Calculated properties

compound & space group & case & method & result \\
\hline
silver lanthanum molybdate & No. 82 & (001) biaxial strain, ε_∥ = +3%, ε_⊥ = 0 & DFT (r2SCAN) & average nearest-neighbour interatomic distance 1.907 angstrom; minimum first-shell distance around O 1.780 angstrom; distance from O to its farthest first-shell neighbor 1.783 angstrom \\
RuCo2Ga & Fm-3m & on the lattice of FeCo2Ga & DFT (r2SCAN) & average nearest-neighbour interatomic distance 2.456 angstrom; mean Ru-site bond distance (CN = 8) 2.456 angstrom \\
TiZr2HfO8 & No. 121 & (001) biaxial strain, ε_∥ = +2%, ε_⊥ = 0 & hybrid DFT (HSE06) & average nearest-neighbour interatomic distance 1.992 angstrom; minimum first-shell distance around Hf 2.215 angstrom; distance from Hf to its farthest first-shell neighbor 2.222 angstrom \\
Al8P7As & No. 216 & at the lattice parameters of Ga8P7As & DFT (r2SCAN) & average nearest-neighbour interatomic distance 2.366 angstrom; mean Al-site bond distance (CN = 4) 2.372 angstrom \\
Zr3Zn & No. 63 & at the lattice parameters of MgZr3 & DFT (PBEsol) & average nearest-neighbour interatomic distance 3.073 angstrom; mean Zn-site bond distance (CN = 12) 3.133 angstrom \\
Mg3ZnO4 & Cmmm & +2% biaxial strain in the (001) plane, other dimensions held & DFT (r2SCAN) & average nearest-neighbour interatomic distance 2.123 angstrom; minimum first-shell distance around O 2.108 angstrom; distance from O to its farthest first-shell neighbor 2.176 angstrom \\
AgYSe2 & No. 5 & at the lattice parameters of YAgS2 & DFT (r2SCAN) & average nearest-neighbour interatomic distance 2.619 angstrom; mean Se-site bond distance (CN = 5) 2.702 angstrom \\
Ga9NAs8 & No. 157 & (10-10) biaxial strain, ε_∥ = +2.4%, ε_⊥ = 0 & DFT (r2SCAN) & average nearest-neighbour interatomic distance 2.334 angstrom; minimum first-shell distance around N 2.074 angstrom; distance from N to its farthest first-shell neighbor 2.097 angstrom \\
Al3InSb2As2 & No. 8 & (010) biaxial strain, ε_∥ = +1.6%, ε_⊥ = 0 & DFT (r2SCAN) & average nearest-neighbour interatomic distance 2.584 angstrom; minimum first-shell distance around Sb 2.629 angstrom; distance from Sb to its farthest first-shell neighbor 2.776 angstrom \\
Sn2HfSe5Te & No. 8 & at the lattice parameters of HfPt2Se5Te & r²SCAN+rVV10 & average nearest-neighbour interatomic distance 2.666 angstrom; mean Sn-site bond distance (CN = 6) 2.701 angstrom \\
SnAg4In & No. 12 & at the lattice parameters of AuAg4Sn & DFT (r2SCAN) & average nearest-neighbour interatomic distance 2.881 angstrom; mean In-site bond distance (CN = 12) 2.961 angstrom \\
GaSn2CuO4 & No. 12 & uniaxial [001] strain of +3%, laterally clamped & hybrid DFT (HSE06) & average nearest-neighbour interatomic distance 1.972 angstrom; minimum first-shell distance around Ga 1.914 angstrom; distance from Ga to its farthest first-shell neighbor 2.112 angstrom \\